First-principles data

Calculations on a Ga atom (bonded to 4 O; 3.61 Å from the defect) at an O vacancy (charge +2; the missing O was bonded to 1 Ga and 3 Zn; nearest metals Ga at 2.3 Å, Zn at 2.6 Å, Zn at 3.1 Å, Zn at 3.5 Å and Ga at 3.6 Å) in InGaZnO$_4$ (amorphous, low density, 5.53 g/cm³) with HSE06 on r2SCAN geometries (remark: such values missed their lab check; a learned potential made the glass) yield a ⁷¹Ga quadrupolar coupling constant C_Q of -23.2 MHz.